First-principles data

Formula & Space group & Case & experiment & Theory & Remark & Result \\
\hline
AlGa$_{2}$InP$_{4}$ & P$\bar{4}$2m & (001) plane strained biaxially by -0.5% & - & GFN1-xTB (tight binding) & - & energy difference ΔE with respect to the unstrained lattice 0.361 meV/atom; mean in-plane stress (negative in compression) -0.501 GPa \\
InNaSe$_{2}$ & R$\bar{3}$m & - & - & vdW-DF2 & - & formation energy per atom -0.87 eV atom⁻¹ \\
InAu$_{3}$Sc$_{4}$ & R$\bar{3}$m & (10$\bar{1}$0) plane strained biaxially by +2% & - & PBEsol & without LO-TO splitting & maximum zone-center phonon frequency (no LO-TO splitting) 223 cm-1 \\
CuAu$_{3}$ & P4/mmm & - & CuAu3 (phase not stated): formation enthalpy -16.1 kJ/mol (298 K) & r2SCAN & - & formation energy per atom -0.04 eV atom⁻¹ \\